Computed values

formula; symmetry; system; functional; defect formation energy [eV]
WMoO4; Cmmm; neutral O vacancy, O-rich; r2SCAN+U; 5.94
delafossite-type NdCuO2; -; neutral vacant O site (Va_O), in the oxygen-rich limit; r2SCAN; 5.39
Ag2 Mg1 Si1 Te4; I-4, no. 82; neutral vacant Ag site (Va_Ag), in the silver-rich limit; r2SCAN+rVV10; 0.51
tetragonal PbTiO3; -; neutral vacant O site (Va_O), in the oxygen-rich limit; r2SCAN; 5.28
Cu2 Ga1 In1 Te4; I-4, no. 82; neutral vacant Cu site (Va_Cu), in the copper-rich limit; r2SCAN+rVV10; 0.12
Ca2 Ga2 Ge1 O7; P21, no. 4; neutral vacant O site (Va_O), in the oxygen-rich limit; r2SCAN+rVV10; 3.39
Hf2 La1 N3; P-3m1, no. 164; neutral vacant N site (Va_N), in the nitrogen-rich limit; r2SCAN; 4.06
Ir5 Mn1; P2/m, no. 10; neutral vacant Mn site (Va_Mn), in the manganese-rich limit; r2SCAN; 2.61